Formula  Space group  Case  Theory  Result
Zn2SiO4-III  Pnma  -1% biaxial strain in the (010) plane  r2SCAN  longest distance from O to its first shell of neighbours 1.632 Å; strain normal to the (010) plane 0.929 %
orthorhombic LaInO3  Pnma  -1.5% uniaxial strain along [100]  r2SCAN  longest distance from O to its first shell of neighbours 2.496 Å; mean transverse strain 0.539 %
Sn3O4  P21/c  +1.2% biaxial strain in the (100) plane  r2SCAN+rVV10  longest distance from O to its first shell of neighbours 2.118 Å; strain normal to the (100) plane -0.725 %
hafnium germanate (HfGeO4)  Cmmm  +3% biaxial strain parallel to (001)  r2SCAN  longest distance from O to its first shell of neighbours 2.162 Å; strain normal to the (001) plane -1.670 %
tantalum(V) oxide (Ta2O5)  Cmmm  +1.2% biaxial strain parallel to (100)  HSE06  longest distance from O to its first shell of neighbours 2.226 Å; strain normal to the (100) plane -0.821 %
Mg2SO  Cmmm  -  r2SCAN  longest distance from O to its first shell of neighbours 2.036 Å
α-vanadia  -  +1.5% biaxial strain parallel to (100)  r2SCAN  longest distance from O to its first shell of neighbours 2.060 Å; strain normal to the (100) plane -0.920 %
β-zinc molybdenum oxide  -  [001] axis strained uniaxially by +1.5%  HSE06  longest distance from O to its first shell of neighbours 2.177 Å; mean transverse strain -0.607 %
calcium metaniobate (CaNb2O6)  C2/m  +1% biaxial strain parallel to (001)  r2SCAN  longest distance from O to its first shell of neighbours 2.231 Å; strain normal to the (001) plane -0.977 %
B-type Sc2O3  C2/m  +1.5% uniaxial strain along [001]  r2SCAN  longest distance from O to its first shell of neighbours 2.547 Å; mean transverse strain -0.380 %
monoclinic HfO2  P21/c  +2% uniaxial strain along [001]  r2SCAN  longest distance from O to its first shell of neighbours 2.267 Å; mean transverse strain -0.472 %
Co4Ca2B4ON  Cmmm  [100] axis strained uniaxially by -1.2%  r2SCAN  longest distance from O to its first shell of neighbours 1.565 Å; mean transverse strain 0.259 %
monoclinic barium bismuth oxide  C2/m  +2% biaxial strain parallel to (001)  r2SCAN  longest distance from O to its first shell of neighbours 2.323 Å; strain normal to the (001) plane -1.782 %
Au2ScLuO6  P2/m  +4.5% biaxial strain parallel to (100)  r2SCAN  longest distance from O to its first shell of neighbours 2.211 Å; strain normal to the (100) plane -2.310 %
MoBa3O6  C2/m  -0.75% biaxial strain parallel to (001)  r2SCAN  longest distance from O to its first shell of neighbours 1.931 Å; strain normal to the (001) plane 0.888 %
orthorhombic tridymite (silicon dioxide)  C222_1  -  PBEsol  longest distance from O to its first shell of neighbours 1.620 Å
magnesium metastannate (MgSnO3)  P2_1/m  -3% biaxial strain parallel to (001)  r2SCAN+D3(BJ)  longest distance from O to its first shell of neighbours 2.143 Å; strain normal to the (001) plane 2.254 %
stannic oxide (SnO2)  Pbca  -  HSE06  longest distance from O to its first shell of neighbours 2.287 Å
IO2F  Cc  +1% biaxial strain in the (010) plane  rVV10  longest distance from O to its first shell of neighbours 1.893 Å; strain normal to the (010) plane -0.807 %
WSc5YO12  P1  -2% biaxial strain parallel to (001)  r2SCAN  longest distance from O to its first shell of neighbours 2.295 Å; strain normal to the (001) plane 1.868 %
CdSnO3  P21/m  -0.75% uniaxial strain along [010]  r2SCAN  longest distance from O to its first shell of neighbours 2.268 Å; mean transverse strain 0.183 %
M-yttrium orthotantalate  C2/c  [100] axis strained uniaxially by +2%  HSE06  longest distance from O to its first shell of neighbours 1.928 Å; mean transverse strain -0.630 %
monoclinic AlNbO4  C2/m  +1% biaxial strain in the (001) plane  r2SCAN  longest distance from O to its first shell of neighbours 2.192 Å; strain normal to the (001) plane -0.575 %
ordered WIn0.5Ga0.5O4  Imm2  under an applied pressure of 4.5 GPa  r2SCAN  longest distance from O to its first shell of neighbours 2.168 Å; change in volume -1.940 %
NS2O  P-1  under an applied pressure of 6 GPa  r2SCAN+D3(BJ)  longest distance from O to its first shell of neighbours 1.470 Å; change in volume -21.23 %
Ba3SrHf4O12  Amm2  +2.4% biaxial strain in the (001) plane  PBEsol  longest distance from O to its first shell of neighbours 2.130 Å; strain normal to the (001) plane -1.420 %
TiSc4O8  C2/m  -1.5% biaxial strain parallel to (010)  r2SCAN  longest distance from O to its first shell of neighbours 2.370 Å; strain normal to the (010) plane 0.770 %